{"compound": "CeYP2", "space_group": "R-3m", "method": "r²SCAN", "permittivity at 633 nm (ε1)": 9.7, "permittivity at 633 nm (ε2)": 12}
{"compound": "Co8In", "space_group": "I4/mmm", "method": "r²SCAN", "permittivity at 633 nm (ε1)": -13, "permittivity at 633 nm (ε2)": 25}
{"compound": "Pd2ScSi3", "space_group": "C2/m", "method": "r²SCAN", "permittivity at 633 nm (ε1)": 2.6, "permittivity at 633 nm (ε2)": 19}
{"compound": "GaCu2Y2", "space_group": "C2/c", "method": "r²SCAN", "permittivity at 633 nm (ε1)": -9.5, "permittivity at 633 nm (ε2)": 16}